crystal, symmetry, theory, spin magnetisation [T], experiment
EuGa2As2O7, No. 155, r2SCAN with spin–orbit coupling, 0.42, -
Fe3Al, No. 223, r2SCAN with spin–orbit coupling, 1.74, Fe3Al (Fm-3m): saturation magnetisation = 1.1 T (293 K)